First-principles data

Crystal; Symmetry; System; Functional; Remark; Result
RhAgP2O8; C2/m; +1% biaxial strain in the (001) plane; PBEsol; -; "near-Fermi-level density of states (DOS, window half-width ≈ 0.4 eV) 0.514 states/eV per atom; spin polarization around the Fermi energy -0.43 %; largest local magnetic moment (spin contribution) 0.044 μ_B"
monoclinic Mo2WAl3O12; #12; -; PBEsol+DMFT; -; "largest long-lived d-shell local moment in the paramagnetic state 0.307 μ_B; max. d-shell μ_inst 1.580 μ_B; effective mass enhancement 1.480"
tetragonal WCo7; #139; -; v2-sregTM; -; "near-Fermi-level density of states (DOS, window half-width ≈ 0.2 eV) 0.976 states/eV per atom; spin polarization around the Fermi energy -50.50 %; largest local magnetic moment (spin contribution) 1.773 μ_B"
Sb4GaN4As; I-4m2; -; MS0; doubtful; near-Fermi-level density of states (DOS, window half-width ≈ 0.2 eV) 0.335 states/eV per atom